Computed values

CaMgBiI (space group R-3m) by r2SCAN + SOC => hole-band spin splitting 0.00 meV, linear-in-k valence-band spin-splitting parameter 0.00 eV Å, energy separation of the spin-split conduction bands 0.00 meV, linear spin-splitting coefficient of the conduction band 0.00 eV Å